1. MgFeF<sub>4</sub>(010) surface in Cmmm, #65, 10.3 Å thick: DFT (PBEsol) work function 4.47 eV